Calculated properties

HfO2 (space group Pca21), Ir on Hf's site by r2SCAN with HSE06 band edges -> lowest stable charge -5 e